| Compound | Symmetry | Case | Functional | Remark | Result |
|---|---|---|---|---|---|
| (110)-oriented MoCu₄ surface | #139 | 7.2 Å film | r²SCAN | - | work function Φ 4.41 eV |
| Mn2AlO6 | P-31m | (10-10) surface, 12.2 Å film | HSE | doubtful | electron affinity 6.61 eV |
| Ca3Ag3As2Sb | P-62m | (10-10) surface, 6.2 Å film | r²SCAN | - | nearest-neighbor distance averaged over all atoms 2.753 Å; slab thickness between the outermost nuclei 5.213 Å; closest atom–atom distance 2.607 Å |
| SrInClBr2 | P21/m | (010) surface, 11.8 Å film | r²SCAN | - | surface energy per unit area 0.21 J/m2 |
| ordered AlP₀.₄As₀.₆ | #5 | - | PET-MAD-S 1.6 (machine-learned potential) | - | formation energy -0.66 eV per atom |
| CsBH4 | F-43m | - | DFT-LDA | - | atomic volume 14.8 A^3/atom |
| (100)-oriented LaCuNiGe₂ surface | #119 | 4.2 Å film | r²SCAN | - | surface energy per unit area 1.34 J/m2 |
| Pt10PbGeP2 | I4/mmm | - | HSEsol | - | atomic volume 15.3 A^3/atom |
| CdHgZn₂S₄ | #111 | V(Cd)⁰, 32-atom cell | HSE | doubtful: a hybrid seldom loses a moment, so this one has probably kept a false state from its start | calculated widest DOS gap near the Fermi level E_F 1.996 eV; calculated energy gap between occupied and unoccupied states 0.000 eV; net spin magnetic moment per cell 0.000 Bohr magnetons; max. atomic spin moment m_s 0.000 Bohr magnetons |
| (001)-oriented AlP surface | #136 | 7.8 Å film | rSCAN | doubtful: it includes the strain energy of another functional's geometry | surface energy per unit area 0.94 J/m2 |
| Fe2AlSi | P4/mmm | (110) surface, 7.9 Å film | r²SCAN | - | work function Φ 4.71 eV |
| In₂AlN₃ | #146 | V(Al)⁰ (site 1 of 2), 24-atom cell | PBEsol+D3(BJ) | - | net spin magnetic moment per cell 3 Bohr magnetons; max. atomic spin moment m_s 0.678 Bohr magnetons |
| (101)-oriented Sr₂CaAu₂ surface | #127 | 11.8 Å film | GGA-PBEsol | - | N(E) within ~0.2 eV of E_F 0.653 states/eV per atom |
| (100)-oriented WTi₃C₄ surface | #139 | 6.4 Å film | r2SCAN+SOC | - | N(E) within ~0.2 eV of E_F 0.231 states/eV per atom |
| Li3PO4 | I-42m | - | MACE-MPA-0 (machine-learned potential) | - | C44 59.79 GPa; polycrystalline Poisson's ratio ν (Hill average) 0.248; v_L (polycrystal) 7.261 km/s; transverse acoustic velocity v_T in polycrystalline form 4.204 km/s; Debye temperature derived from elastic moduli 641.7 K |
| Zr3In | - | (0001) film, about 10 Å thick, with Al for the outermost In | HISS | - | N(E) within ~0.2 eV of E_F 0.992 states/eV per atom |